First-principles data

formula; space group; theory; result
MoTcO5; C2; r²SCAN+U; "stabilization energy of the most stable spin configuration found, collinear or not, relative to the trial's own configuration 0.0 meV per magnetic atom; non-collinear energy gain ΔE at fixed cell and atomic positions 0.0 meV per magnetic atom; energy gain of noncollinear order over the lowest collinear state 0.0 meV per magnetic atom; noncoplanar stabilization energy relative to the most stable coplanar or collinear spin configuration 0.0 meV per magnetic atom; magnetization allowing for noncollinear spins 0.00 T; net magnetization per magnetic atom after relaxation of the spin directions 0.00 μB"
Cr7Ge; P-4m2; PBEsol; atomic volume 11.6 Å3/atom